Calculated properties

1. Cl2Sn (space group #12), +1.2% biaxial strain in the (100) plane: r2SCAN+rVV10 longest Cl bond length in the first coordination shell 2.910 Å, relative change in the (100) interplanar spacing -2.112 %
2. ordered Cs0.25K0.75Cl (space group #65), +3% biaxial strain in the (010) plane: HSE06 hybrid DFT longest Cl bond length in the first coordination shell 3.478 Å, relative change in the (010) interplanar spacing -1.002 %
3. BrCl3PdTl2 (space group #38): r2SCAN meta-GGA longest Cl bond length in the first coordination shell 2.333 Å
4. CsRb2InBr3Cl (space group Pm), +0.8% biaxial strain in the (001) plane: r2SCAN meta-GGA longest Cl bond length in the first coordination shell 3.565 Å, relative change in the (001) interplanar spacing -1.059 %